DFT results

chalcopyrite copper aluminum telluride | HSE06 | shear modulus (Hill average): 25.85 GPa | Young's modulus (Hill average): 66.81 GPa | elastic constant C11: 73.67 GPa | elastic constant C12: 39.26 GPa | elastic constant C13: 44.29 GPa | elastic constant C33: 81.40 GPa